Compound & Symmetry & Case & Functional & Calculated band gap [eV] & experiment \\
\hline
ordered ZnSe$_{0.5}$Te$_{0.5}$ & I$\bar{4}$2d & (110) slab, 10.4-Å-thick slab & WC & 1.7 & bulk ZnSe0.5Te0.5 (alloy, F-43m): band gap 2.12 eV \\
HgGeSe & Pmn21 & - & HSE06 & 0.0 & - \\